1. orthorhombic BaSrTiSnO6 (space group Pmm2): DFT-LDA (remark: doubtful: the cell and its end members may not have kept one structure) enthalpy of mixing ΔH_mix from the P4mm end members Ba2TiSnO6 and Sr2TiSnO6 2.740 meV/atom